Simulation summary

[r2SCAN meta-GGA] Rb2NaAlF6 (space group P-3m1) (remark: doubtful): directionally averaged hole effective mass (harmonic mean) = 9.128 m₀
[DFT (PBEsol)] trigonal AgInSe2 (space group #156): frequency of the lowest Γ-point optical mode (negative values denote imaginary frequencies) = 26.30 1/cm
[r2SCAN meta-GGA] orthorhombic Ga2InPd3Rh3Zn3 (space group #35), at a pressure of 8 GPa: distance from gallium to the furthest atom in its first coordination sphere = 3.068 Å, relative change in volume ΔV/V0 = -4.065 %
[r2SCAN meta-GGA] orthorhombic B4InN5 (space group #44), at a pressure of 1.5 GPa: distance from indium to the furthest atom in its first coordination sphere = 2.055 Å, relative change in volume ΔV/V0 = -0.485 %
[r2SCAN meta-GGA] orthorhombic AsCaMn2N (space group #63) (remark: not the ground state; doubtful: it relaxed to a cell whose proportions differ from the given one's by over 8%): bulk modulus B0 = 80 GPa
[r2SCAN+D4] Sr2In2O5 (space group I-42m): calculated minimum vertical band gap = 2.271 eV
[PET-OMat-S (machine-learned potential)] cubic Hf4N (space group #221), -2.25% strain along [001], no Poisson relaxation (remark: without LO-TO splitting): highest phonon wavenumber at q = 0 (without LO–TO splitting) = 536 1/cm
[MS1] monoclinic FrGaS2 (space group #15): mean atomic volume = 33.8 Å3/atom
[MACE-MPA-0 (machine-learned potential)] tetragonal GeSiTa2Ti2 (space group #99) (remark: without LO-TO splitting): highest phonon wavenumber at q = 0 (without LO–TO splitting) = 377 1/cm
[r2SCAN+D3(BJ)] Ti2SSeTe2 (space group P3m1), on the lattice of Hf2SSeTe2: near-Fermi-level density of states (DOS, window half-width ≈ 0.4 eV) = 0.595 states/eV per atom
[DFT (PBEsol)] orthorhombic Ca4MgS3Te2 (space group #44): one-third of the trace of the high-frequency dielectric tensor = 6.157, n_avg (long-wavelength limit, mean over directions) = 2.481
[r2SCAN+D3(BJ)] monoclinic As2Se3 (space group #12), ε_[100] = -1.5%, uniaxial (remark: without LO-TO splitting): highest phonon wavenumber at q = 0 (without LO–TO splitting) = 251 1/cm